First-principles data

Task: estimate the PBEsol result for KYbO2 in R-3m (on the lattice of RbYbO2) (remark: 4f levels left out).
Answer: hole effective mass (harmonic mean over directions) 0.924 m_e

Task: estimate the PBEsol result for BaBe2MgB2O6F2 in P-3.
Answer: hole effective mass (harmonic mean over directions) 1.553 m_e

Q: What does PBEsol give for barium copper oxide (BaCu2O2) in I41/amd?
A: The hole effective mass (harmonic mean over directions) is 0.846 m_e.

Task: estimate the r²SCAN+D4 result for C2H4N2S2 in P21/c (pressurized to 1 GPa) (remark: doubtful).
Answer: hole effective mass (harmonic mean over directions) 2.555 m_e

Task: estimate the mBJ result for B7NP6 in I-4m2 (under biaxial strain of +1.5% in the (001) plane).
Answer: hole effective mass (harmonic mean over directions) 0.379 m_e

Q: What does rev-vdW-DF2 give for SrMgPF in P4/nmm (remark: doubtful)?
A: The hole effective mass (harmonic mean over directions) is 0.611 m_e.

Q: What does WC give for PbMn2F6 in P-31m (on the lattice of PbCo2F6) (remark: doubtful)?
A: The hole effective mass (harmonic mean over directions) is 2.821 m_e.

Task: estimate the rev-vdW-DF2 result for sulfur in P21/c ([001] axis strained by -3.6%, remaining dimensions unchanged).
Answer: hole effective mass (harmonic mean over directions) 1.131 m_e, ΔE vs. the undeformed cell 2.115 meV/atom and uniaxial stress (tension positive) -0.667 GPa

Q: What does vdW-DF-cx give for InGe3O6H3 in R3m (remark: doubtful)?
A: The hole effective mass (harmonic mean over directions) is 1.950 m_e.

Q: What does r2SCAN give for BaZrHf2O7 in C2 (on the lattice of BaZrTi2O7) (remark: doubtful)?
A: The hole effective mass (harmonic mean over directions) is 2.273 m_e.

Q: What does r2SCAN give for sodium gold gallium fluoride (Na2AuGaF6) in C2/m (under biaxial strain of +0.5% in the (100) plane) (remark: doubtful)?
A: The hole effective mass (harmonic mean over directions) is 5.078 m_e.

Q: What does MGGAC give for Cd3Zn3S2Se4 in Pm?
A: The hole effective mass (harmonic mean over directions) is 0.439 m_e.

Task: estimate the LDA result for C2H6Zn in P21/c (pressurized to 1 GPa) (remark: doubtful).
Answer: hole effective mass (harmonic mean over directions) 1.706 m_e

Q: What does SG4 give for C4Br2F6Te in C2/c (keeping the C4Cl2F6Te lattice)?
A: The hole effective mass (harmonic mean over directions) is 2.001 m_e.

Q: What does BEEF-vdW give for B-Ta2O5 in C2/c?
A: The hole effective mass (harmonic mean over directions) is 4.113 m_e.

Task: estimate the PBEsol result for magnesium tantalum nitride (Mg2TaN3) in C2/c (uniaxially strained by +0.75% along [010]).
Answer: hole effective mass (harmonic mean over directions) 0.589 m_e, ΔE vs. the undeformed cell 0.207 meV/atom and uniaxial stress (tension positive) 0.800 GPa